BaSrF2 [R-3m, #166] | r2SCAN meta-GGA | partial DOS of Ba 5d states at E_F per eV and Ba atom: 0.30 | partial DOS of Sr 4d states at E_F per eV and Sr atom: 0.38 | partial DOS of F 2p states at E_F per eV and F atom: 0.007
A15 Ta3Au | r2SCAN meta-GGA | partial DOS of Ta 5d states at E_F per eV and Ta atom: 1.65 | partial DOS of Au 5d states at E_F per eV and Au atom: 0.32